hybrid DFT (HSE06) predicts that Li8HgCd3Cl16 [C2/m] has a calculated smallest valence-to-conduction band separation at the same k-point of 4.28 eV.
hybrid DFT (HSE06) gives α-GaN a calculated smallest valence-to-conduction band separation at the same k-point of 3.21 eV, a ρ of 6.11 g cm⁻³ and an energy above the convex hull of competing phases of -554 meV atom⁻¹. In experiments on GaN (P63mc), the band gap is 3.39 eV (300 K) and the density is 6.15 g/cm³ (298 K).
DFT (r2SCAN) gives Rb2BaHgF6 [P2_1/c] a calculated smallest valence-to-conduction band separation at the same k-point of 4.12 eV.
hybrid DFT (HSE06) predicts that Cs2SnF4 [I4mm] has a calculated smallest valence-to-conduction band separation at the same k-point of 4.63 eV.
hybrid DFT (HSE06) gives In2TeO6 [P4_2/mnm] a calculated smallest valence-to-conduction band separation at the same k-point of 2.53 eV.
hybrid DFT (HSE06) predicts that Mg2Au3TaO6 [C2/m] has a calculated smallest valence-to-conduction band separation at the same k-point of 2.11 eV.
hybrid DFT (HSE06) gives Li2Be3SiN4 [P-3m1] a calculated smallest valence-to-conduction band separation at the same k-point of 5.36 eV.
hybrid DFT (HSE06) gives Tl2AlTeI3 [P-1] a calculated smallest valence-to-conduction band separation at the same k-point of 2.33 eV.